DFT results

Crystal, System, Theory, Remark, Result
"Ir(111), with a quarter layer of O in fcc hollows (2×2)", "Br atom (bonded to Si, and to Ir of the surface; one of 3 alike) of intact adsorbed SiBr4, coverage 0.98 per nm²", r2SCAN+rVV10, "at best metastable, as a reacted form is lower", bonded Br–Si distance 2.52 Å; Br–Ir(surf) bond length 2.51 Å; vertical position with respect to the top non-H surface atom prior to adsorption 1.3 Å
"fluorinated anatase TiO2(101), with 5.2 terminal F and 5.2 bridging F per nm²", "O atom (bonded to H and C; donating an H bond to F) of intact adsorbed HCOOH, coverage 0.86 per nm²", r2SCAN+rVV10, -, bonded O–H distance 0.99 Å; bonded O–C distance 1.30 Å; H···F hydrogen-bond length (as donor) 1.79 Å; vertical position with respect to the top non-H surface atom prior to adsorption 1.6 Å
reaction Ru(acac)3* → Ru(CH3C(O)CHC(CH2)O)(acac)2* + H* on Al/Ru-terminated RuAl(110), acac: acetylacetonate, harmonic transition-state theory on RPBE//rev-vdW-DF2, "the barrier may be far too high, as the path may not begin at the reactant's lowest pose", "log10 of the forward rate constant in s⁻¹ at 200 °C 6.9; log10 of the forward rate constant in s⁻¹ at 300 °C 7.9; log10 of the forward rate constant in s⁻¹ at 400 °C 8.5; log10(k_rev/s⁻¹) at 300 °C, per site at unit coverages 5.7; log10 of the probability of reaction per surface impingement from the gas at 300 °C -14.6"
F diffusion along the coincidence interface of Ru(0001) with Si-terminated 3C-SiC(111), "matched at 4:3 surface cells, rotated by 30°, SiC strained by 1.4% and 1.4%", r²SCAN, this method missed its lab check; an idealized interface; not relaxed in its magnetic state, segregation energy referenced to the solute's lowest-energy site in bulk Ru (negative values favor segregation) -3.04 eV